First-principles data

Crystal; Symmetry; System; Theory; Result
intermetallic LaCeNi2Bi2; P-4m2, tetragonal; -; PBEsol+SOC; "density of states within about 0.2 eV of the Fermi energy 1.418 states/eV per atom; largest single-site spin moment (m_max) 0.634 Bohr magnetons; maximum magnitude of the site-projected orbital moment 0.637 Bohr magnetons"
intermetallic CaLaGaSn; Amm2, orthorhombic; -; LDA; "density of states within about 0.2 eV of the Fermi energy 0.566 states/eV per atom; average Fermi velocity 2.951 10⁵ m/s"
intermetallic YCdAl4; F-43m, cubic; -; HSE06; density of states within about 0.2 eV of the Fermi energy 0.642 states/eV per atom
TiV3C3; R3m; -; LDA; density of states within about 0.2 eV of the Fermi energy 0.720 states/eV per atom
AgAu; Pmma; -; HISS; "density of states within about 0.2 eV of the Fermi energy 0.228 states/eV per atom; average Fermi velocity 14.31 10⁵ m/s"
Rh8Ge (rhodium germanide); I4/mmm, tetragonal; (110) in-plane biaxial strain of -3%; HISS; density of states within about 0.2 eV of the Fermi energy 0.801 states/eV per atom
intermetallic Ag2CuAl4; R3m, rhombohedral; (0001) in-plane biaxial strain of -3%; HSE06; "density of states within about 0.2 eV of the Fermi energy 0.249 states/eV per atom; average in-plane stress (σ_xx + σ_yy)/2 (tensile > 0) -5.411 GPa"
intermetallic U2NiZnSn2; P-6m2, hexagonal; (0001) in-plane biaxial strain of +1%; r²SCAN; "density of states within about 0.2 eV of the Fermi energy 0.803 states/eV per atom; spin polarization near E_F 40.02 %; largest single-site spin moment (m_max) 2.885 Bohr magnetons; energy difference ΔE with respect to the unstrained lattice 1.749 meV atom⁻¹; average in-plane stress (σ_xx + σ_yy)/2 (tensile > 0) 1.556 GPa"
Nb5Ru; P4/mmm; -2% biaxial strain in the (001) plane; PBEsol; "density of states within about 0.2 eV of the Fermi energy 0.709 states/eV per atom; energy difference ΔE with respect to the unstrained lattice 16.72 meV atom⁻¹; average in-plane stress (σ_xx + σ_yy)/2 (tensile > 0) -7.612 GPa"
intermetallic TaMo7; P4/mmm, tetragonal; -; TPSS; density of states within about 0.2 eV of the Fermi energy 0.524 states/eV per atom
intermetallic TaV7; I4/mmm, tetragonal; [001], [100] shear strain component = +4.5%; OFR2; density of states within about 0.2 eV of the Fermi energy 1.750 states/eV per atom
YPdGeSi; Cmcm; +1.5% biaxial strain in the (010) plane; r²SCAN; "density of states within about 0.2 eV of the Fermi energy 0.288 states/eV per atom; energy difference ΔE with respect to the unstrained lattice 2.419 meV atom⁻¹; average in-plane stress (σ_xx + σ_yy)/2 (tensile > 0) 1.429 GPa"